DFT-r2SCAN predicts that Li2NpHfO6 [P21/c] has a formation enthalpy of -3.02 eV per atom.
DFT-r2SCAN gives AgAl14Ga [Amm2] a σ_abs/V for a small spherical nanoparticle in water at λ = 400–700 nm of 2.6 μm²/μm³ and a σ_abs/V for a small spherical nanoparticle in water at λ = 700–1350 nm of 0.80 μm²/μm³.
DFT-r2SCAN predicts that FeGa8Y2 [P4/mmm] has a 11 component of the elastic stiffness tensor in Voigt notation of 154 GPa, a 12 component of the elastic stiffness tensor in Voigt notation of 29.7 GPa, a 13 component of the elastic stiffness tensor in Voigt notation of 45.9 GPa, a 33 component of the elastic stiffness tensor in Voigt notation of 153 GPa, a 44 component of the elastic stiffness tensor in Voigt notation of 49.4 GPa and a 66 component of the elastic stiffness tensor in Voigt notation of 45.3 GPa.
DFT-r2SCAN predicts that AgAu3Mg4Sr2 [P-4m2] has an interband imaginary permittivity ε″ at 0.5 eV of 95, an interband imaginary permittivity ε″ at 0.75 eV of 57, an interband imaginary permittivity ε″ at 1 eV of 44, an interband imaginary permittivity ε″ at 1.25 eV of 25, an interband imaginary permittivity ε″ at 1.5 eV of 15 and an interband imaginary permittivity ε″ at 2 eV of 9.7.